According to LC-ωPBE, B4CO4 (I-4) (under 2.5 GPa) has a calculated VBM–CBM gap of 12.62 eV.